r²SCAN + T-matrix and Boltzmann transport run on 3C-SiC [F-43m], Be on Si's site, charge -2, no free-carrier scattering, 1e20 defects/cm³, 300 K, relaxation-time approximation (remark: this method missed its lab check on dopants that give free carriers; the defect's scattering is probably a little low; the change in the bonds probably reaches beyond the atoms calculated) finished: phonon frequency (below which 50% of the heat is carried) = 4.5 THz, phonon mean free path (below which 50% of the heat is carried) = 780 nm
PBEsol (partly with r²SCAN force constants) + T-matrix and Boltzmann transport run on C [Fd-3m], substitutional O atom, charge +1, 1 unpaired electron, no free-carrier scattering, 1e20 defects/cm³, 300 K, relaxation-time approximation (remark: the same calculation in r2SCAN missed its lab check on dopants that give free carriers; leaves out scattering by the defect's spin or reorientation; from a small supercell, whose images affect the defect strongly) finished: phonon frequency (below which 50% of the heat is carried) = 6.2 THz, phonon mean free path (below which 50% of the heat is carried) = 1300 nm
PBEsol (partly with r²SCAN force constants) + T-matrix and Boltzmann transport run on wurtzite GaN [P63mc], Se on N's site, charge +1, no free-carrier scattering, 1e20 defects/cm³, 300 K, relaxation-time approximation (remark: the same calculation in r2SCAN missed its lab check on dopants that give free carriers; the defect's scattering is probably a little low) finished: phonon frequency (below which 50% of the heat is carried) = 2.0 THz, phonon mean free path (below which 50% of the heat is carried) = 650 nm
r²SCAN + T-matrix and Boltzmann transport run on ZB InP, P-site S, charge +1, no free-carrier scattering, 1e20 defects/cm³, 300 K, relaxation-time approximation (remark: this method missed its lab check on dopants that give free carriers; the defect's scattering is probably a little low) finished: phonon frequency (below which 50% of the heat is carried) = 1.4 THz, phonon mean free path (below which 50% of the heat is carried) = 500 nm